DFT results

MACE-MPA-0 (machine-learned potential) predicts that LaZrBiO₆ in P312, No. 149 has a modulus of rigidity (Hill average) of 43.81 GPa, a polycrystalline Young's modulus (Hill) of 116.6 GPa, an elastic tensor component C11 of 205.2 GPa, an elastic tensor component C12 of 109.8 GPa, an elastic tensor component C13 of 84.83 GPa and an elastic tensor component C33 of 119.4 GPa. r²SCAN predicts that MoCr₇ in I4/mmm, No. 139 (+2% biaxial strain parallel to (001)) has a lowest zone-center optical phonon frequency (negative if imaginary) of 162.4 cm^-1.